First-principles data

With r2SCAN+rVV10, we obtain for AgSb2Se4 (space group C2/m) a CIELAB lightness of 74, a CIE a* of -1, a b* coordinate in CIELAB colour space of -4 and a CIELAB chroma C* of 5.

Calculations on In3Sc2Y3 (space group Immm) with r2SCAN yield a CIELAB lightness of 79, a CIE a* of 1, a b* coordinate in CIELAB colour space of 1 and a CIELAB chroma C* of 1.

With r2SCAN, we obtain for Zn6Pt3Sr2 (space group P-62m) a CIELAB lightness of 83, a CIE a* of 0.00, a b* coordinate in CIELAB colour space of 3 and a CIELAB chroma C* of 3.

With r2SCAN, we obtain for Co7V (space group P-6m2) a CIELAB lightness of 85, a CIE a* of 0.00, a b* coordinate in CIELAB colour space of -3 and a CIELAB chroma C* of 3.

Calculations on CuRhCoHf (space group Pmmm) with r2SCAN yield a CIELAB lightness of 81, a CIE a* of -1, a b* coordinate in CIELAB colour space of -1 and a CIELAB chroma C* of 1.

Calculations on CaIrCuSi2 (space group I-4m2) with r2SCAN yield a CIELAB lightness of 77, a CIE a* of 7, a b* coordinate in CIELAB colour space of 21 and a CIELAB chroma C* of 22.

Calculations on AlZnV2 (space group P4/mmm) with r2SCAN yield a CIELAB lightness of 79, a CIE a* of -1, a b* coordinate in CIELAB colour space of -3 and a CIELAB chroma C* of 3.

Calculations on YMgCuAg (space group F-43m) with r2SCAN yield a CIELAB lightness of 78, a CIE a* of 11, a b* coordinate in CIELAB colour space of 24 and a CIELAB chroma C* of 27.

With r2SCAN, we obtain for SnGa4Ag (space group C2/m) a CIELAB lightness of 91, a CIE a* of 1, a b* coordinate in CIELAB colour space of 0.00 and a CIELAB chroma C* of 1.

With r2SCAN, we obtain for CrMnRuSi (space group F-43m) a CIELAB lightness of 75, a CIE a* of 0.00, a b* coordinate in CIELAB colour space of 2 and a CIELAB chroma C* of 2.

Calculations on IrRh3Ge4 (space group Pm) with r2SCAN yield a CIELAB lightness of 75, a CIE a* of -2, a b* coordinate in CIELAB colour space of 0.00 and a CIELAB chroma C* of 2.

Calculations on CaZrNi2 (space group P4/mmm) with r2SCAN yield a CIELAB lightness of 78, a CIE a* of -1, a b* coordinate in CIELAB colour space of 11 and a CIELAB chroma C* of 11.

With r2SCAN, we obtain for Mg23Ce6P (space group Fm-3m) a CIELAB lightness of 82, a CIE a* of 3, a b* coordinate in CIELAB colour space of -2 and a CIELAB chroma C* of 3.

Calculations on BiPdBa (space group P63/mmc) with r2SCAN+rVV10 yield a CIELAB lightness of 75, a CIE a* of -9, a b* coordinate in CIELAB colour space of 26 and a CIELAB chroma C* of 28.

With r2SCAN, we obtain for Al2Ba (space group P6/mmm) a CIELAB lightness of 66, a CIE a* of -9, a b* coordinate in CIELAB colour space of -14 and a CIELAB chroma C* of 17.

With r2SCAN, we obtain for AlZnPt2Co2Ti2 (space group P-4m2) a CIELAB lightness of 77, a CIE a* of -1, a b* coordinate in CIELAB colour space of -1 and a CIELAB chroma C* of 2.